Calculated properties

[DFT (r2SCAN)] cubic Pt2La2O7 (No. 227): enthalpy of formation = -2.12 eV atom⁻¹
[DFT (r2SCAN)] Pd3Si (Pm-3m): enthalpy of formation = -0.39 eV atom⁻¹; vs expt.: Pd3Si (Pnma): formation enthalpy -253 kJ/mol (298 K)
[DFT-PBEsol] Mo2Ni3Ge (P63/mmc): enthalpy of formation = -0.23 eV atom⁻¹
[DFT-PBEsol] tetragonal Ni4Ti4Ge7(301) (No. 139), no spin: specific surface energy = 1.67 J m⁻²